Simulation summary

Bi in R$\bar{3}$m, mode I cleavage on (01$\bar{1}$2), A7-structured by r²SCAN (remark: this method missed its lab check; may depend on the slab's thickness; leaves out plastic flow and lattice trapping) → Griffith K_Ic for the least tough crack-front direction 0.143 MPa m^0.5, maximum Griffith mode-I fracture toughness over crack-front directions 0.152 MPa m^0.5
MgO (magnesium oxide) in Fm$\bar{3}$m, mode I cleavage on (311) by r²SCAN (remark: this method missed its lab check; may depend on the slab's thickness; leaves out plastic flow and lattice trapping) → Griffith K_Ic for the least tough crack-front direction 1.24 MPa m^0.5, maximum Griffith mode-I fracture toughness over crack-front directions 1.26 MPa m^0.5